DFT results

Crystal  Symmetry  Method  ε(0)  experimental value
LaCoO3 (lanthanum cobaltite)  P-1, triclinic  PBEsol+U  29  -
Bi2AcO4Cl  P4/mmm  r2SCAN+rVV10  39  -
Be4In3Al5S16 (beryllium indium aluminum sulfide)  Pm, monoclinic  r²SCAN  13  -
BiCdO2Cl  P21/m, monoclinic  HSE  16  -
TiF2  Fm-3m  GGA-PBEsol  8  -
Na3ZnO(PO4)  Pna21, orthorhombic  r²SCAN  6  -
AgInSn2S6 (silver indium tin sulfide)  C2/m, monoclinic  r²SCAN  16  -
NaOCN (sodium cyanate)  R3m, rhombohedral  r²SCAN  4  -
KY(SO4)2  C2  r²SCAN  7  -
Li5V3O8  C2/c  PBEsol+U  28  -
CdBe4Te5 (cadmium beryllium telluride)  I-4, tetragonal  r²SCAN  9  -
HgS (mercury sulfide)  Pnma, orthorhombic  r2SCAN+rVV10  23  HgS (cinnabar, P3121): static permittivity = 20 (at 1 MHz)